formula & case & theory & Ti–Ge distance for the bond formed in the reaction, in the product [Å] \\
\hline
Ge(111), with one H on each top Ge atom & reaction Ge-H* + Ti(NMe2)4 → Ge-Ti(NMe2)3* + HNMe2 (ligand exchange on a hydrogen-ended surface), 1.25 nm² cell & r2SCAN+rVV10 & 2.72 \\